DFT results

LaHfP2 (R-3m), on the lattice of SrHfP2 | r²SCAN | resistivity times mean free path, ρλ (in the basal plane) 15.43 10⁻¹⁶ Ω m² | resistivity times mean free path, ρλ (along c) 17.63 10⁻¹⁶ Ω m²
hexagonal TiGaAl (#187) | r²SCAN | resistivity times mean free path, ρλ (in the basal plane) 16.65 10⁻¹⁶ Ω m² | resistivity times mean free path, ρλ (along c) 7.412 10⁻¹⁶ Ω m²
SrAu3Ag2 (P6/mmm) | PBEsol | resistivity times mean free path, ρλ (in the basal plane) 17.84 10⁻¹⁶ Ω m² | resistivity times mean free path, ρλ (along c) 9.525 10⁻¹⁶ Ω m² | Poisson's ratio (Hill average) 0.340 | longitudinal speed of sound in a polycrystal 3.517 km/s | transverse speed of sound in a polycrystal 1.731 km/s | elastic Debye temperature 210.9 K
tetragonal CaMgZn (#107) | PBEsol | resistivity times mean free path, ρλ (in the basal plane) 12.93 10⁻¹⁶ Ω m² | resistivity times mean free path, ρλ (along c) 11.30 10⁻¹⁶ Ω m²
SrPdSb (P-6m2) | PBEsol | resistivity times mean free path, ρλ (in the basal plane) 13.91 10⁻¹⁶ Ω m² | resistivity times mean free path, ρλ (along c) 21.15 10⁻¹⁶ Ω m²
tetragonal YZrInGa (#99) | PBEsol | resistivity times mean free path, ρλ (in the basal plane) 10.10 10⁻¹⁶ Ω m² | resistivity times mean free path, ρλ (along c) 23.82 10⁻¹⁶ Ω m² | Poisson's ratio (Hill average) 0.292 | longitudinal speed of sound in a polycrystal 4.457 km/s | transverse speed of sound in a polycrystal 2.417 km/s | elastic Debye temperature 289.3 K
Nb4TaMo (P-3m1) | PBEsol | resistivity times mean free path, ρλ (in the basal plane) 5.584 10⁻¹⁶ Ω m² | resistivity times mean free path, ρλ (along c) 5.309 10⁻¹⁶ Ω m² | Poisson's ratio (Hill average) 0.406 | longitudinal speed of sound in a polycrystal 4.916 km/s | transverse speed of sound in a polycrystal 1.955 km/s | elastic Debye temperature 255.9 K
trigonal Hf₂N (#164) | PBEsol | resistivity times mean free path, ρλ (in the basal plane) 11.09 10⁻¹⁶ Ω m² | resistivity times mean free path, ρλ (along c) 8.925 10⁻¹⁶ Ω m²